Computed values

| Compound | Symmetry | System | Functional | Calculated band-gap energy [eV] |
|---|---|---|---|---|
| hafnium titanium sulfide HfTiS₄ | P2/m, #10 | two-dimensional crystal, 2 ML | DFT (PBEsol) | 0.27 |